* lutetium-doped Hf₀.₅Zr₀.₅O₂, monoclinic P21/c polymorph, 6.25% cation-site substitution, 1.56% of O sites vacant as compensation, Hf₁₅Zr₁₅Lu₂O₆₃ SQS supercell, one configuration, matched to the polar phase's (001) plane at +2% biaxial strain, own lowest-energy orientation: r2SCAN meta-GGA (remark: not checked against measurements) smallest pseudocubic lattice constant 5.161 Å, middle pseudocubic lattice parameter 5.163 Å, long-axis lattice parameter of the pseudocubic cell 5.377 Å